Calculated properties

Calculations on Y$_3$CSe$_2$ (Immm) with r2SCAN yield an absorption cross section per unit volume of a small sphere in water from 400 to 700 nm of 11 μm²/μm³ and an absorption cross section per unit volume of a small sphere in water from 700 to 1350 nm of 16 μm²/μm³.
Calculations on SeS (C2) with r2SCAN+rVV10 yield an avg. Bader vol. (Se) of 28.6 Å³ and an avg. Bader vol. (S) of 25.7 Å³.
With r2SCAN, we obtain for BaSr$_3$Cu$_8$(BO$_3$)$_8$ (P222) an effective electron mass in the b direction of 1.4 m₀ and an electron effective mass along the c axis of 4.0 m₀.
With r2SCAN+rVV10, we obtain for Na$_3$CePr$_2$S$_6$ (C2/m) a heat of formation of -2.07 eV per atom.
With r2SCAN, we obtain for Fe$_3$Co$_4$ (R$\bar{3}$m) a ρλ along the worst axis of 10.2 ×10⁻¹⁶ Ω m² and a degree of spin polarization of the current of 71 %.
Calculations on Cs4LiMn3Br12 (Im-3m) with r2SCAN+U+rVV10 yield a free-carrier plasma frequency of 1.17 eV, a Fermi velocity v$_F$ (rms) of 2.53 ×10⁵ m/s, an interconnect figure of merit ρλ of 97.7 ×10⁻¹⁶ Ω m² and a degree of spin polarization of the current of 100 %.
With r2SCAN, we obtain for Ag$_2$PbAlF$_8$ (P$\bar{1}$) a NN Al–F separation of 1.81 Å, a NN Ag–F separation of 2.18 Å and a NN Pb–F separation of 2.44 Å.
With r2SCAN+rVV10, we obtain for CsRb$_4$I$_5$ (R$\bar{3}$m) a volume of 50.1 Å^3/atom.
With r2SCAN+U+rVV10, we obtain for alpha-VO(HPO$_4$)·2H$_2$O a B$_0$ of 39 GPa.
Calculations on HfMoGa6 (P4/mmm) with r2SCAN yield a hafnium 5d occupation number per atom of 3.5, a band center ε_5d − E$_F$ of occupied Hf states of -2.79 eV, a molybdenum 4d occupation number per atom of 5.5, a band center ε_4d − E$_F$ of occupied Mo states of -2.64 eV, a gallium 4s occupation number per atom of 1.0 and a band center ε_4s − E$_F$ of occupied Ga states of -7.06 eV.
Calculations on ScFe$_2$B$_6$ (Immm) with r2SCAN yield a volume of 8.5 Å^3/atom.
Calculations on Yb$_2$PdGe$_6$ (Cmce) with r2SCAN yield an unscreened free-electron (Drude) plasma energy of 2.21 eV, a lowest of the three principal unscreened plasma energies of 1.83 eV, a lowest plasmon excitation energy of 15.49 eV, a solar-weighted absorptance of an optically thick sample of 47 %, a fraction of daylight transmitted by a 10-nm-thick film of 20 % and a hyperbolic bandwidth of 0.00 eV.
With r2SCAN, we obtain for LaMgFe$_2$O$_6$ (P1) an asymptotic Curie temperature of -317 K.
With r2SCAN, we obtain for CeCdTl (P63/mmc) a NN Cd–Tl separation of 2.90 Å and a NN Ce–Cd separation of 3.45 Å.
Calculations on Sr$_2$NiPd$_4$Sb$_3$ (P$\bar{4}$m2) with r2SCAN yield a Fermi-level density of states g(E$_F$) in the presence of SOC of 0.51 per eV per atom.
With r2SCAN, we obtain for Sr$_2$AlIrO$_6$ (Fm$\bar{3}$m) a PDOS(E$_F$) of strontium 4d orbitals per eV per atom of Sr of 0.044, a PDOS(E$_F$) of aluminum 3p orbitals per eV per atom of Al of 0.014, a PDOS(E$_F$) of iridium 5d orbitals per eV per atom of Ir of 1.41 and a PDOS(E$_F$) of oxygen 2p orbitals per eV per atom of O of 0.20.
Calculations on La$_3$Ag$_4$Si$_4$ (Immm) with r2SCAN yield a shear elastic modulus of 45.8 GPa, a tensile modulus of 117 GPa, a lateral contraction ratio ν of 0.28, a calculated density of 6.74 g/cc, a bulk modulus −V(∂P/∂V) of 86.5 GPa and a universal elastic anisotropy (A$_U$) of 0.34.
With r2SCAN, we obtain for Ti$_2$Fe$_5$AlB$_2$ (P4/mbm) a titanium 3d occupation number per atom of 2.9, a band center ε_3d − E$_F$ of occupied Ti states of -2.31 eV, an iron 3d occupation number per atom of 6.9, a band center ε_3d − E$_F$ of occupied Fe states of -2.32 eV, an aluminum 3p occupation number per atom of 2.5 and a band center ε_3p − E$_F$ of occupied Al states of -3.59 eV.
Calculations on La$_2$CdO$_4$ (C2/m) with r2SCAN yield an E_above_hull of 41 meV/atom, a cohesive energy of 5.85 eV per atom and a calculated density of 6.13 g/cc.
With r2SCAN, we obtain for orthorhombic AuNZr2 (Cmcm, #63) an electronic density of states at the Fermi level N(E$_F$) of 0.26 per eV per atom.
With r2SCAN+U, we obtain for CuCoO$_2$ delafossite an unsigned quadrupole coupling constant (QCC) of Co of 3.14 MHz, a max. NQR freq. (Co) of 0.672 MHz, an EFG tensor eigenvalue V$_{zz}$ for O of 1.76 ×10²¹ V/m², an O quadrupolar asymmetry parameter η$_Q$ of 0.00, an unsigned quadrupole coupling constant (QCC) of O of 1.09 MHz and a max. NQR freq. (O) of 0.328 MHz.
Calculations on Ag15Nb2V3S20 (P-42m) with r2SCAN+rVV10 yield a slope of E$_g$ versus pressure of 37.1 meV/GPa, a computed band gap volume deformation potential of -0.99 eV and a bulk modulus −V(∂P/∂V) of 26.8 GPa.
With r2SCAN+rVV10, we obtain for TlNdBr4 (C2/c) a heat of formation of -1.69 eV per atom.
Calculations on Tl5CmS4 (C2/m) with r2SCAN+rVV10 yield a hole effective mass m$_h$* at 14° from the (001) normal of 0.30 m₀, a hole effective mass along the b axis of 0.36 m₀ and a hole mass 14° off the a-axis of 1.4 m₀.
Calculations on AcAgOSe (P4/nmm) with r2SCAN yield an average Ag Bader charge of 0.25 e, an average Ac Bader charge of 2.18 e, an average O Bader charge of -1.44 e and an average Se Bader charge of -0.99 e.
Calculations on La$_8$PdCu$_2$ (C2/m) with r2SCAN yield a heat of formation of -0.20 eV per atom.
Calculations on PdIn (Pm$\bar{3}$m) with r2SCAN yield a palladium 4d occupation number per atom of 9.4, a band center ε_4d − E$_F$ of occupied Pd states of -3.35 eV, an indium 5s occupation number per atom of 1.0, a band center ε_5s − E$_F$ of occupied In states of -6.81 eV, an indium 5p occupation number per atom of 2.1 and a band center ε_5p − E$_F$ of occupied In states of -3.91 eV.
With r2SCAN+U, we obtain for Na2NiCl2F2 (C2/m) a hole effective mass along the b axis of 0.55 m₀, a hole effective mass along a direction 7° from [10$\bar{1}$] of 6.1 m₀ and a hole effective mass m$_h$* at 28° from the (001) normal of 12 m₀.
With r2SCAN, we obtain for ZnSnO$_2$ (C2/m) a C$_{11}$ of 50.0 GPa, a C$_{12}$ of 47.9 GPa, a C$_{13}$ of 25.3 GPa, a C$_{22}$ of 130 GPa, a C$_{23}$ of 50.1 GPa and a C$_{33}$ of 91.7 GPa.
With r2SCAN+rVV10, we obtain for CsGdCdS3 (Cmcm) a NN Cd–S separation of 2.48 Å, a NN Gd–S separation of 2.80 Å and a NN Cs–S separation of 3.50 Å.
With r2SCAN, we obtain for Ti$_4$ZnAl$_{11}$ (P4mm) a reflectance at 450 nm of 51 %, a reflectance at 550 nm of 57 %, a reflectance at 633 nm of 57 % and a reflectance at 650 nm of 57 %.
Calculations on Fr$_2$SeBr$_6$ (Fm$\bar{3}$m) with r2SCAN+rVV10 yield a NN Se–Br separation of 2.59 Å and a NN Fr–Br separation of 3.82 Å.